Compound	Symmetry	Method	Result
tetragonal Mo2CeLaO8	I-4	r2SCAN+U	Ce 4f PDOS per atom integrated over occupied states 1.2; DOS-weighted average of E − E_VBM over occupied Ce 4f states -0.32 eV; Mo 4d PDOS per atom integrated over occupied states 3.6; DOS-weighted average of E − E_VBM over occupied Mo 4d states -5.81 eV; O 2p PDOS per atom integrated over occupied states 4.8; DOS-weighted average of E − E_VBM over occupied O 2p states -4.80 eV
rhombohedral Zr7MnCs3Cl20	R-3c	r2SCAN+rVV10	VB1–VB2 splitting 0.00 eV
InGa3As4	P-43m	r2SCAN+rVV10	average Bader volume per In atom 22.2 Å3; average Bader volume per Ga atom 16.9 Å3; average Bader volume per As atom 29.5 Å3
hexagonal Al3CoZr3Ge2	P-62m	r²SCAN	interband part of Im ε(ω) at a photon energy of 3 eV 19; interband part of Im ε(ω) at a photon energy of 5 eV 13